Calculated properties

Calculations on Na2Se (I4/mmm) with DFT-LDA yield an incompressibility of 28 GPa.

Calculations on an atomically thin sheet of S4SnZr (No. 10) (N = 3 layers) with DFT-LDA yield a workfunction of 6.71 eV.

With DFT (PBE), we obtain for a neutral Al-on-Ga antisite in GaAlSb2 (Cm) (under -1.5% of biaxial strain in the (11-20) plane, 32-atom cell) a mean outward relaxation of the nearest neighbours around the defect of 0.005 Å and a largest displacement magnitude among host-lattice atoms of 0.011 Å.

With DFT (PBE), we obtain for lutetium fluoride(10-10) (No. 164) (13.4-Å-thick slab) a mean nearest-neighbor separation of 2.159 Å, a vertical distance between the film's topmost and bottommost nuclei of 12.14 Å and a min. internuclear distance of 2.118 Å.

With PET-OMat-S (machine-learned potential), we obtain for CoRh (No. 187) a Voigt–Reuss–Hill shear modulus of 107.6 GPa, an isotropic Young's modulus in the Voigt–Reuss–Hill (VRH) scheme of 257.5 GPa, a C11 of 300.8 GPa, a C12 of 64.35 GPa, a C13 of 57.19 GPa and a C33 of 312.9 GPa.

With PBE+D3(BJ), we obtain for a sheet of HfVS4 (P2/c) (2 layers) a mean nearest-neighbor separation of 2.395 Å, a thickness t measured between outermost atomic centres of 8.621 Å and an avg. interlayer spacing of 5.646 Å.

With PBE+D3, we obtain for chalcopyrite copper indium diselenide(110) (No. 122) (8.2-Å-thick slab) (remark: doubtful: it includes the strain energy of another functional's geometry) a surface formation energy of 0.59 J m⁻².

With DFT (PBE), we obtain for the (110) surface of zinc-blende SnC (F-43m) (9.0 Å film, hydrogen-capped) an ionization potential of 4.54 eV.

With revTPSS, we obtain for the (001) surface of rock-salt LiCl (Fm-3m) (7.6 Å film) a calculated minimum direct band gap of 6.227 eV. As measured, bulk LiCl (rock salt, Fm-3m) has a band gap of 9.4 eV (mostly low-temperature values).

With GFN1-xTB (tight binding), we obtain for Nb2W2S5TeSe2 (Pm) (remark: doubtful: it relaxed to a cell whose proportions differ from the given one's by over 8%) a mean atomic volume of 17.3 Å³/atom.

With DFT (r2SCAN), we obtain for W substituting for Ti in Zr3Ti2Si3 (P63/mcm) (1 in 8) a density of states within about 0.4 eV of the Fermi energy of 0.531 states/eV per atom.

With DFT (r2SCAN), we obtain for CInMn3 (No. 221) (remark: doubtful) a Voigt–Reuss–Hill shear modulus of 83.94 GPa, an isotropic Young's modulus in the Voigt–Reuss–Hill (VRH) scheme of 207.7 GPa, a C11 of 259.3 GPa, a C12 of 67.68 GPa, a C44 of 76.86 GPa and a Voigt-Reuss-Hill Poisson ratio ν_VRH of 0.237.

With DFT-LDA, we obtain for an atomically thin sheet of BiSbSnTe4 (No. 160) (N = 2 layers) an ionization potential of 4.93 eV.

With DFT (PBEsol), we obtain for AsGaInN(11-20) (No. 156) (3.6-Å-thick slab) an ionization potential of 5.17 eV.

With PBEsol+D3(BJ), we obtain for the (11-20) surface of AlBAs2 (R3m) (16.7 Å film) an ionization potential of 4.57 eV.

With DFT (PBE), we obtain for the point defect Ba_Cs in α-cesium chloride (No. 221) (Ba doping level: 25%) (remark: doubtful: the moment doesn't fit the electron count, so bands are partly filled on this k-mesh) a total magnetization of the cell of 0.594 μB and a maximum spin magnetic moment on a single atom of 0.170 μB.

Calculations on AgAl3(001) (No. 12) (9.9-Å-thick slab) with vdW-DF-cx yield a calculated band-gap energy of 0.00 eV.

With PET-OMat-S (machine-learned potential), we obtain for the (100) surface of PtNiGeSi (Pmn21) (5.3 Å film) a surface formation energy of 1.23 J m⁻².

Calculations on ordered W0.75Mo0.25SSe (No. 6) with HSE06@PBE yield a calculated largest E_g near the Fermi energy of 1.228 eV and a calculated gap between the highest occupied and lowest unoccupied levels of 1.228 eV.

With PBE+D3(BJ), we obtain for the point defect V_Sn[0] (site 1 of 3) in ordered Sn0.5Si0.5C (No. 156) (relative to the pure elements, supercell of 36 atoms) (remark: doubtful: it includes the strain energy of another functional's geometry) an energy of formation of 5.78 eV.

Calculations on N3Sc2Y(010) (No. 12) (4.9-Å-thick slab) with DFT (r2SCAN) yield an electron affinity of 2.69 eV.

With RPBE, we obtain for the point defect Y_Ta[0] in M'-type yttrium tantalate (relative to the pure elements, supercell of 24 atoms) (remark: doubtful: it includes the strain energy of another functional's geometry) an energy of formation of 4.29 eV.

With DFT (PBEsol), we obtain for C2HfN3Zr4 (No. 8) a density of states within about 0.4 eV of the Fermi energy of 0.259 states/eV per atom.

Calculations on the point defect N_O (site 2 of 4) in ordered Hf0.25Zr0.75O2 (No. 115) (N doping level: 12.5%) with DFT (PBEsol) yield a total magnetization of the cell of 1 μB and a maximum spin magnetic moment on a single atom of 0.510 μB.